| Crystal | Case | Functional | Remark | Result |
|---|---|---|---|---|
| pristine W(110) | reaction Mo(NtBu)2(NMe2)2 → Mo(NtBu)(NMe2)2* + NtBu* (Mo(NtBu)2(NMe2)2 = bis(tert-butylimido)bis(dimethylamido)molybdenum) at a full inhibitor layer of ethanol (bound by EtOH → C2H5O* + ½ H2; 6.7 per nm²), less one molecule per cell,, 1.48 nm² supercell, gas pressure 10 Pa | transition-state theory on optB88-vdW//r2SCAN+rVV10 | not checked against measurements; from a constrained structure, not a true saddle; its electronic state is in doubt; the final products' energy is unknown; the reference layer relaxed to a lower form; with estimated vibrations | log10 of the net rate per site in s⁻¹, ignoring competing reactions (150 °C) -65.9; log10 of the net rate per site in s⁻¹, ignoring competing reactions (250 °C) -54.6; log10 of the net rate per site in s⁻¹, ignoring competing reactions (350 °C) -46.9 |
| hydroxylated monoclinic ZrO2(-111), with 4.5 bridging OH per nm² | reaction O-H* + HfCl4 → O-HfCl3* + HCl at a full inhibitor layer of acetylacetone (enol) (bound by Hacac + OH* → C5H7O2* + H2O; 3.0 per nm²), 1.33 nm² cell, gas at 10 Pa | transition-state theory on ωB97M-V//r2SCAN+rVV10 | not checked against measurements; from a constrained structure, not a true saddle; with estimated vibrations | log10 of the net rate per site in s⁻¹, ignoring competing reactions (150 °C) 1.4; log10 of the net rate per site in s⁻¹, ignoring competing reactions (250 °C) 1.0; log10 of the net rate per site in s⁻¹, ignoring competing reactions (350 °C) 0.9 |
| amorphous SiO2 with a methylated surface, used as a model of SiOCH, having 2.8 Si-CH3 and 1.4 OH per square nanometer | reaction BuCHCH2 → C6H12(CH3)* (in which the surface's Si-C bond parts, with what it took from the surface in brackets; BuCHCH2 = 1-hexene), 1.45 nm² supercell, gas pressure 10 Pa | transition-state theory on optB88-vdW//r2SCAN+rVV10 | r2SCAN+rVV10 missed its lab check on sticking probabilities; one patch of a glass that a learned potential made; the slab may have a lower form; with estimated vibrations | log10 of the net rate per site in s⁻¹, ignoring competing reactions (150 °C) -34.2; log10 of the net rate per site in s⁻¹, ignoring competing reactions (250 °C) -28.0; log10 of the net rate per site in s⁻¹, ignoring competing reactions (350 °C) -23.7; log10 of the net rate per site in s⁻¹, ignoring competing reactions (450 °C) -20.5 |
| pristine Mo(110) | reaction MoCl5 → MoCl4* + Cl* at a full inhibitor layer of methanethiol (bound by MeSH → CH3S* + ½ H2; 7.8 per nm²), 1.54 nm² supercell, gas pressure 10 Pa | transition-state theory on rev-vdW-DF2//r2SCAN+rVV10 | not checked against measurements; a product has no bond to the surface, and might desorb; an unconfirmed saddle; each molecule is taken to wait as the bound ion; the adsorbed precursor is ionized, so this holds only at about one per cell; the product can fall back, so it assumes a further step that takes 1 s; with estimated vibrations | log10 of the net rate per site in s⁻¹, ignoring competing reactions (250 °C) -11.8; log10 of the net rate per site in s⁻¹, ignoring competing reactions (400 °C) -9.5; log10 of the net rate per site in s⁻¹, ignoring competing reactions (550 °C) -9.1 |
| pristine Cu(111) | reaction SiH2I2 → SiHI2* + H* at a full inhibitor layer of butanethiol (bound by BuSH → C4H9S* + ½ H2; 6.1 per nm²), 1.48 nm² supercell, gas pressure 10 Pa | transition-state theory on rev-vdW-DF2//r2SCAN+rVV10 | not checked against measurements; a higher saddle may lie on the way; an unconfirmed saddle; assumes that the H is carried off; other bonds change too; the inhibitors move aside, over an unknown barrier; with estimated vibrations | log10 of the net rate per site in s⁻¹, ignoring competing reactions (250 °C) -20.7; log10 of the net rate per site in s⁻¹, ignoring competing reactions (400 °C) -15.8; log10 of the net rate per site in s⁻¹, ignoring competing reactions (550 °C) -12.7 |
| a-Ta2O5 slab with 4.7 surface OH per nm² | reaction O-H* + SiMe3(NMe2) → O-SiMe3* + HNMe2 (SiMe3(NMe2) = (dimethylamino)trimethylsilane), 1.27 nm² supercell, gas pressure 10 Pa | transition-state theory on optB88-vdW//r2SCAN+rVV10 | r2SCAN+rVV10 missed its lab check on sticking probabilities; a lower path may exist; one patch of a glass that a learned potential made; the slab has a lower form; with estimated vibrations | log10 of the net rate per site in s⁻¹, ignoring competing reactions (150 °C) 4.4; log10 of the net rate per site in s⁻¹, ignoring competing reactions (250 °C) 4.3; log10 of the net rate per site in s⁻¹, ignoring competing reactions (350 °C) 4.1; log10 of the net rate per site in s⁻¹, ignoring competing reactions (450 °C) 3.6 |
| a-Al2O3 slab with 7.2 surface OH per nm² | reaction O-H* + WCl5 → O-WCl4* + HCl at a full inhibitor layer of aniline (bound by aniline + OH* → C6H6N* + H2O; 4.5 per nm²), 1.11 nm² supercell, gas pressure 10 Pa | transition-state theory on rev-vdW-DF2//r2SCAN+rVV10 | not checked against measurements; from a constrained structure, not a true saddle; one patch of a glass that a learned potential made; the final products' energy is unknown; the slab has a lower form; with estimated vibrations | log10 of the net rate per site in s⁻¹, ignoring competing reactions (250 °C) -27.1; log10 of the net rate per site in s⁻¹, ignoring competing reactions (400 °C) -21.2; log10 of the net rate per site in s⁻¹, ignoring competing reactions (550 °C) -17.4 |
| amorphous Si3N4 with 4.3 NH2 and 4.3 NH per nm² | reaction [C2H3O2]* + Ru(dmpd)2 → dmpd* + [C2H3O2]Ru(dmpd) (Ru(dmpd)2 = bis(2,4-dimethylpentadienyl)ruthenium) at a full inhibitor layer of acetic acid (bound by AcOH + NH2* → C2H3O2* + NH3; 4.3 per nm²), less one molecule per cell,, 1.16 nm² cell, gas at 10 Pa | transition-state theory on ωB97M-V//r2SCAN+rVV10 | not checked against measurements; from a constrained structure, not a true saddle; its edge-sharing tetrahedra may be unusually reactive; one patch of a glass that a learned potential made; the final products' energy is unknown; the slab has a lower form; with estimated vibrations | log10 of the net rate per site in s⁻¹, ignoring competing reactions (150 °C) -45.7; log10 of the net rate per site in s⁻¹, ignoring competing reactions (250 °C) -37.4; log10 of the net rate per site in s⁻¹, ignoring competing reactions (350 °C) -31.7 |
| bare TiN(100) | reaction [C4H11O3Si]* + Ru(tmm)(CO)3 → [C4H11O3Si]Ru(tmm)(CO)2* + CO (Ru(tmm)(CO)3 = tricarbonyl(trimethylenemethane)ruthenium) at a full inhibitor layer of butyltrihydroxysilane (bound by Si(nBu)(OH)3 → SiC4H11O3* + ½ H2; 5.6 per nm²), 1.78 nm² cell, gas at 10 Pa | transition-state theory on rev-vdW-DF2//r2SCAN+rVV10 | not checked against measurements; from a constrained structure, not a true saddle; its electronic state is in doubt; the final products' energy is unknown; with estimated vibrations | log10 of the net rate per site in s⁻¹, ignoring competing reactions (150 °C) -98.9; log10 of the net rate per site in s⁻¹, ignoring competing reactions (250 °C) -80.5; log10 of the net rate per site in s⁻¹, ignoring competing reactions (350 °C) -67.9 |
| a-HfO2 slab with 6.7 surface OH per nm² | reaction [C6H13S]* + HfCp(NMe2)3 → NMe2* + [C6H13S]Hf(C5H5)(NMe2)2 (HfCp(NMe2)3 = (cyclopentadienyl)tris(dimethylamido)hafnium) at a full inhibitor layer of hexanethiol (bound by HexSH + OH* → C6H13S* + H2O; 4.2 per nm²), less one molecule per cell,, 1.19 nm² supercell, gas pressure 10 Pa | transition-state theory on ωB97M-V//r2SCAN+rVV10 | not checked against measurements; from a constrained structure, not a true saddle; one patch of a glass that a learned potential made; with estimated vibrations | log10 of the net rate per site in s⁻¹, ignoring competing reactions (150 °C) -11.5; log10 of the net rate per site in s⁻¹, ignoring competing reactions (250 °C) -10.7; log10 of the net rate per site in s⁻¹, ignoring competing reactions (350 °C) -10.1 |
| a-TiO2 slab with 4.1 surface OH per nm² | reaction O-[C4H12NSi]* + Ru(EtCp)2 → O-Ru(EtCp)* + [C4H12NSi]EtCp* (Ru(EtCp)2 = bis(ethylcyclopentadienyl)ruthenium) at a full inhibitor layer of bis(dimethylamino)dimethylsilane (bound by SiMe2(NMe2)2 + H* → SiC4H12N* + C2H7N; 2.0 per nm²), less one molecule per cell,, 1.46 nm² supercell, gas pressure 10 Pa | transition-state theory on optB88-vdW//r2SCAN+rVV10 | not checked against measurements; an unconfirmed saddle; one patch of a glass that a learned potential made; the product can fall back, so it assumes a further step that takes 1 s; with estimated vibrations | log10 of the net rate per site in s⁻¹, ignoring competing reactions (150 °C) -33.2; log10 of the net rate per site in s⁻¹, ignoring competing reactions (250 °C) -29.5; log10 of the net rate per site in s⁻¹, ignoring competing reactions (350 °C) -27.2 |
| bare Ru(0001) | reaction Ru(chd)(CO)3 → Ru(chd)(CO)2* + CO* (Ru(chd)(CO)3 = tricarbonyl(1,3-cyclohexadiene)ruthenium) at a full inhibitor layer of pyridine (bound by pyridine → pyridine*; 2.5 per nm²), 1.57 nm² cell, gas at 10 Pa | transition-state theory on optB88-vdW//r2SCAN+rVV10 | not checked against measurements; from a constrained structure, not a true saddle; the inhibitors move aside, over an unknown barrier; the rate leaves out the wait in a deeper state, so may be far too fast; the top may be a constrained point on the way into the layer; with estimated vibrations | log10 of the net rate per site in s⁻¹, ignoring competing reactions (150 °C) -11.7; log10 of the net rate per site in s⁻¹, ignoring competing reactions (250 °C) -10.1; log10 of the net rate per site in s⁻¹, ignoring competing reactions (350 °C) -9.1 |